First-principles data

Calculations on gaseous Ru(allyl)2(cod) (name: bis(allyl)(1,5-cyclooctadiene)ruthenium) with ωB97M-V//ωB97X-D3(BJ) (remark: the ion is at best metastable) yield a proportion of C 2p character in the extra electron's orbital at the rearranged anion geometry of 47 %, a proportion of Ru 4d character in the extra electron's orbital at the rearranged anion geometry of 41 % and an RMS orbital radius r_rms of the additional electron in the rearranged negative ion of 2.1 Å. Calculations on thermal ALD of NbSi2 on Si-terminated NbSi2(10-12) from Nb(CH3O)5, then Si2Cl6, then H2 (doses: 10 Pa for 2 s then 100 Pa for 10 s then 100 Pa for 10 s, with 5 s purges) with a mean-field microkinetic model on RPBE//rev-vdW-DF2 (worse than guessing on published processes) (remark: this model missed its lab check; growth from the precursor alone may be false; the model has no sink for the precursor's carbon, so any that stays limits growth; saturation is unsure, as dense layers rebuild the surface; no growth of NbSi2; that may be false, as this functional puts deposition too far uphill) yield a net Nb deposition per ALD cycle at 400 °C of 0.00 atoms/nm² and a net Si deposition per ALD cycle at 400 °C of 0.00 atoms/nm². With TASK on r²SCAN geometries, we obtain for 3C-SiC (F-43m) with Ga on 3.12% of the Si sites (1.5×10²¹ cm⁻³) (periodic array of neutral dopants, at the undoped r2SCAN lattice, no spin-orbit coupling) (remark: not checked against measurements) a free-hole-to-acceptor ratio p/NA of 1. With harmonic transition-state theory on optB88-vdW//rev-vdW-DF2, we obtain for H abstraction from H2O* forming OH* and H* on Ru(10-15) functionalized with 1.8 acac per nm² (1.69 nm² cell, acac: acetylacetonate) (remark: the same calculation in rev-vdW-DF2 missed its lab check on clean surfaces' barriers; the barrier may be far too high, as the path may not begin at the reactant's lowest pose) a log10(k1/s⁻¹), forward step, T = 200 °C of 3.7, a log10(k1/s⁻¹), forward step, T = 300 °C of 5.4, a log10(k1/s⁻¹), forward step, T = 400 °C of 6.7 and a log10 kb (s⁻¹ per site, unit coverages) at 300 °C of 0.1. With r²SCAN+rVV10, we obtain for Hf0.5Zr0.5O2 in the polar orthorhombic Pca2_1 phase (uniform switching with polar-spacer interchange, (001) film, ε_biax = +2%, one quasirandom Hf16Zr16O64 cell) (remark: this method missed its lab check; the path passes a structure below both polar states; real films switch at far lower fields) an Ec (intrinsic, max. path slope, forward) of 33.9 MV/cm and an intrinsic coercive field from the maximum slope of the switching path, backward of 29.8 MV/cm. With r²SCAN + harmonic transition-state theory, we obtain for H diffusing interstitially in AlTiN2 [I4_1/amd] (∥ [001], direction of lowest diffusivity, no quantum tunneling) (remark: not checked against measurements; most of the impurity would be trapped at vacancies, so a measured diffusivity would be lower) a common logarithm of the diffusion constant in m² s⁻¹ at 100 °C of -11.6, a common logarithm of the diffusion constant in m² s⁻¹ at 400 °C of -9.1, a common logarithm of the diffusion constant in m² s⁻¹ at 800 °C of -8.1, a diffusion activation energy Q (from the slope of the Arrhenius plot at 400 °C) of 0.40 eV and a log₁₀[D₀/(m² s⁻¹)] at 400 °C of -6.2. Calculations on gaseous Al2(NEt2)2(tBu)2Cl2 (from the crystal with space group P-1, 1 formula unit per primitive cell, hypothetical packing copied from the Ga analogue) with rev-vdW-DF2 yield a net dipole moment of 0.00 D, a mean bond length ⟨d(Al–Cl)⟩ of 2.170 Å, a mean bond length ⟨d(Al–C)⟩ of 2.001 Å and a mean bond length ⟨d(Al–N)⟩ of 1.983 Å. Calculations on the gas-phase dissociative electron attachment e⁻ + BCl2(OMe) → BCl(OMe)⁻ + Cl with CCSD(T)//ωB97X-D3(BJ) (remark: not checked against measurements) yield a 0 K thermochemical limit for the reaction of 4.15 eV.